According to HSE06+D3(BJ), an ultrathin sheet of Bi4Sb2SeTe8 in No. 8 (number of layers: 1) (remark: doubtful) has an EA of 4.38 eV.
According to r2SCAN+D4+SOC, a sheet of InTe in R-3m (3 layers) has an EA of 4.04 eV.
According to HSE06, a (11-20)-oriented InCu2LaO4 surface in No. 164 (3.6-Å-thick slab) has an EA of 2.62 eV.
According to HSE06, a (001)-oriented LaSbO4 surface in No. 15 (4.1-Å-thick slab) has an EA of 2.63 eV.
At the r2SCAN level, a (100)-oriented Ga3In2As4Sb surface in No. 119 (4.2-Å-thick slab) shows an EA of 3.86 eV.
According to PBEsol, the (100) surface of K2SnBr4 in C2/m (12.4 Å film) has an EA of 3.44 eV.
According to WC, a (100)-oriented SnGe3 surface in No. 10 (6.8 Å layer with hydrogen surface passivation) (remark: doubtful: a label or description may not fit the structure that was computed) has an EA of 4.16 eV.
According to r2SCAN+D4, a (001)-oriented ZnBaCl4 surface in No. 60 (10.2-Å-thick slab) has an EA of 2.52 eV.
According to HISS, the (110) surface of Rb2Cd2SSe2 in C2/m (8.1 Å film) has an EA of 1.98 eV.
At the PBEsol level, a (11-20)-oriented Al4GaP2As3 surface in No. 160 (4.0-Å-thick slab) shows an EA of 3.83 eV.
At the r2SCAN level, an ultrathin sheet of Ta2NiF12 in No. 2 (number of layers: 1) shows an EA of 4.95 eV.
According to HSE06, a (11-20)-oriented Al3GaAsSb3 surface in No. 156 (6.4-Å-thick slab) has an EA of 4.31 eV.
According to v2-sregTM, a (010)-oriented Ga2AlLi3O6 surface in No. 8 (13.8-Å-thick slab) has an EA of 4.17 eV.
At the HSE06 level, a (10-11)-oriented Ca2RaAs2 surface in No. 164 (11.2-Å-thick slab) shows an EA of 1.67 eV.
At the HISS level, the (001) surface of NaRuBi2O6 in P21/c (16.0 Å film) (remark: not the ground state; doubtful: this k-mesh is coarse for a metal) shows an EA of 3.56 eV.
At the HISS level, a (001)-oriented AgRbS3 surface in No. 15 (14.0-Å-thick slab) shows an EA of 2.39 eV.